* CuLaS2 (11-20) (P3m1), slab thickness = 6.1 Å: TASK ionisation energy 3.81 eV
* AgAlPtRu (F-43m), neutral Pt-site vacancy, calculated in a cell of 32 atoms: DFT-r2SCAN average DOS within approximately ±0.4 eV of the Fermi level 0.804 states/eV per atom
* NbWSnS6 (Cm): vdW-DF3-opt2 average DOS within approximately ±0.2 eV of the Fermi level 0.385 states/eV per atom
* Ga2PSb (I-42d), substitutional Ge on the P site, 1 out of 10: DFT-HSE06 calculated largest eigenvalue gap in the neighborhood of the Fermi level 1.423 eV, calculated E_gap (HOMO-LUMO) 0.000 eV
* Co16CuNi3Ti4 (P-43m): PET-OMat-S (machine-learned potential) polycrystalline transverse sound velocity 3.073 km s⁻¹, Debye temperature from elastic constants 447.4 K
* AgAsCu2Se4 (Fmm2): HISS (remark: doubtful) calculated band-gap energy 1.18 eV
* BaCu4Se3 (Cmcm): DFT-HSE06 calculated largest eigenvalue gap in the neighborhood of the Fermi level 0.682 eV, calculated E_gap (HOMO-LUMO) 0.682 eV
* AlGaTe5 (Cmc21): r²SCAN+rVV10 mixing energy relative to Ga2Te5 and Al2Te5 in the Cmc21 structure 0.093 meV atom⁻¹
* Cu5GePt2 (100) (Pbam), slab thickness = 10.5 Å: DFT-PBEsol average DOS within approximately ±0.2 eV of the Fermi level 0.328 states/eV per atom
* GaGe2MgSr (I-4m2), neutral Ge-site vacancy, calculated in a cell of 25 atoms: DFT-PBEsol average DOS within approximately ±0.4 eV of the Fermi level 0.293 states/eV per atom
* Mn3WO6 (R-3): PBEsol+DMFT (remark: not the ground state) largest long-lived d-shell local moment in the paramagnetic state 4.824 Bohr magnetons, largest instantaneous d-electron local moment 4.842 Bohr magnetons
* TlCdF2Cl (P4mm), neutral H interstitial, 30-atom cell: r²SCAN+rVV10 max. displacement of host atoms 1.409 angstrom